{"formula": "orthorhombic titanium monosilicide", "sg": "Pnma", "case": "Ag dissolved, rich limits set by the pure elements or spontaneous vacancies, ignoring other compounds", "xc": "RPBE on r2SCAN geometries", "remark": "the same calculation in r2SCAN missed its lab check; this route is in doubt", "equilibrium E_a for Si-vacancy-assisted diffusion from the ground-state site, Ti-rich [eV]": 3.82, "equilibrium activation energy for diffusion by the Si vacancy mechanism, relative to its most stable site (Si-rich limit) [eV]": 5.92}
{"formula": "cubic nickel disilicide", "sg": "Fm-3m", "case": "Au dissolved, rich limits set by the pure elements or spontaneous vacancies, ignoring other compounds", "xc": "DFT (r2SCAN)", "remark": "this method missed its lab check", "equilibrium E_a for Si-vacancy-assisted diffusion from the ground-state site, Ni-rich [eV]": 1.61, "equilibrium activation energy for diffusion by the Si vacancy mechanism, relative to its most stable site (Si-rich limit) [eV]": 1.78}
{"formula": "orthorhombic iridium monosilicide", "sg": "Pnma", "case": "Al dissolved, rich limits set by the pure elements or spontaneous vacancies, ignoring other compounds", "xc": "DFT (r2SCAN)", "remark": "this method missed its lab check", "equilibrium E_a for Si-vacancy-assisted diffusion from the ground-state site, Ir-rich [eV]": 3.09, "equilibrium activation energy for diffusion by the Si vacancy mechanism, relative to its most stable site (Si-rich limit) [eV]": 5.79}
{"formula": "tetragonal moly disilicide", "sg": "I4/mmm", "case": "Ga dissolved, rich limits set by the pure elements or spontaneous vacancies, ignoring other compounds", "xc": "RPBE on r2SCAN geometries", "remark": "the same calculation in r2SCAN missed its lab check; may not be converged with the cell's size; this route is in doubt", "equilibrium E_a for Si-vacancy-assisted diffusion from the ground-state site, Mo-rich [eV]": 2.14, "equilibrium activation energy for diffusion by the Si vacancy mechanism, relative to its most stable site (Si-rich limit) [eV]": 2.83}
{"formula": "orthorhombic titanium disilicide", "sg": "Cmcm", "case": "Zn dissolved, rich limits set by the pure elements or spontaneous vacancies, ignoring other compounds", "xc": "DFT (r2SCAN)", "remark": "this method missed its lab check", "equilibrium E_a for Si-vacancy-assisted diffusion from the ground-state site, Ti-rich [eV]": 1.05, "equilibrium activation energy for diffusion by the Si vacancy mechanism, relative to its most stable site (Si-rich limit) [eV]": 1.75}
{"formula": "TaSi2", "sg": "P6222", "case": "dissolved Be, rich limits set by the pure elements or spontaneous vacancies, ignoring other compounds", "xc": "DFT (r2SCAN)", "remark": "this method missed its lab check", "equilibrium E_a for Si-vacancy-assisted diffusion from the ground-state site, Ta-rich [eV]": 2.33, "equilibrium activation energy for diffusion by the Si vacancy mechanism, relative to its most stable site (Si-rich limit) [eV]": 3.02}
{"formula": "orthorhombic rhodium monosilicide", "sg": "Pnma", "case": "Mg dissolved, rich limits set by the pure elements or spontaneous vacancies, ignoring other compounds", "xc": "PBEsol on r2SCAN geometries", "remark": "the same calculation in r2SCAN missed its lab check", "equilibrium E_a for Si-vacancy-assisted diffusion from the ground-state site, Rh-rich [eV]": 2.32, "equilibrium activation energy for diffusion by the Si vacancy mechanism, relative to its most stable site (Si-rich limit) [eV]": 5.36}